Calculated properties

Crystal; Symmetry; Case; Functional; Remark; γ_surf [J/m2]; measured
MgGeAs2; Pna21; (010) surface, 12.6 Å film; PBEsol+D3; doubtful: it includes the strain energy of another functional's geometry; 0.70; -
D03 Fe3Ga; Fm-3m; (110) surface, 6.0 Å film; MACE-MPA-0 (machine-learned potential); -; 1.87; -
HfTa2C3 (hafnium tantalum carbide); Immm; (0 0 1) facet, 19.2-Å-thick slab; PET-OMat-S (machine-learned potential); -; 3.33; -
Hf2TiC3 (hafnium titanium carbide); Cmmm; (0 1 0) facet, 6.8-Å-thick slab; PET-OMat-S (machine-learned potential); -; 1.73; -
Mg4ZnO5; C2/m; (110) surface, 5.6 Å film; DFT (PBE); doubtful: it includes the strain energy of another functional's geometry; 2.33; -
θ-Al2O3(1 0 0) surface; -; 5.8-Å-thick slab; PET-MAD-S 1.6+D3(BJ) (machine-learned potential); -; 0.93; Al2O3 (phase not stated): mean surface energy 0.905 J/m² (polycrystal)
anatase (TiO2); -; (1 1 0) facet, 12.0-Å-thick slab; r²SCAN+rVV10; -; 1.57; TiO2 (anatase, I41/amd): mean surface energy 0.74 J/m² (anhydrous surface)
ordered Ga0.5Al0.5(10-10) surface; R-3m; 6.7-Å-thick slab; PET-MAD-S 1.6 (machine-learned potential); -; 0.73; -
HfMoFe2Sb2 (hafnium molybdenum iron antimonide); R3m; (11-20) facet, 8.4-Å-thick slab; DFT (PBE); doubtful: it includes the strain energy of another functional's geometry; 1.75; -
stishovite (SiO2); P4_2/mnm; (1 0 0) facet, 6.4-Å-thick slab; PET-OMat-S (machine-learned potential); -; 1.01; SiO2 (amorphous): mean surface energy 0.259 J/m² (296 K, heat of solution)
rock-salt CsCl; Fm-3m; (001) surface, 14.2 Å film; rVV10; doubtful: it includes the strain energy of another functional's geometry; 0.18; -
Ti2SiGe; Pmn21; (100) surface, 7.3 Å film; MACE-MPA-0 (machine-learned potential); -; 1.72; -
InGa2Al2As5 (indium gallium aluminum arsenide); Cm; (0 1 0) facet, 4.1-Å-thick slab; PBE+D3(BJ); doubtful: it includes the strain energy of another functional's geometry; 0.68; -
rock-salt YO(0 0 1) surface; -; 7.2-Å-thick slab; DFT (PBE); -; 0.75; -
ordered W0.5Mo0.5N(11-20) surface; P3m1; 5.9-Å-thick slab; DFT (r2SCAN); -; 1.33; -
TaNbO5 (tantalum niobium oxide); Cm; (0 1 0) facet, 7.7-Å-thick slab; PET-OMat-S (machine-learned potential); -; 0.61; -
orthorhombic AgInS2(0 1 0) surface; -; 4.1-Å-thick slab; SCAN; doubtful: it includes the strain energy of another functional's geometry; 0.39; -
Ni-Al compound NiAl3; C2/m; (0 1 0) facet, 8.3-Å-thick slab; EAM (force field); -; 1.36; -
Pd2GeSi; Pmn21; (100) surface, 5.2 Å film; SevenNet-0 (machine-learned potential); -; 0.81; -
ordered Ga0.6Al0.4As(11-20) surface; R3m; 6.1-Å-thick slab; DFT (PBE); -; 0.66; -
rock-salt GaN; Fm-3m; (001) surface, 8.5 Å film; DFT (PBE); -; 0.83; -
L21 VFe2Al(1 1 0) surface; -; 6.0-Å-thick slab; DFT (PBEsol); doubtful; 3.15; -
tetragonal LaC2(0 0 1) surface; -; 9.8-Å-thick slab; PET-OMAD-S (machine-learned potential); -; 0.77; -
MgZnO2; Pmn21; (100) surface, 5.0 Å film; PBE+D3(BJ); doubtful: it includes the strain energy of another functional's geometry; 1.58; -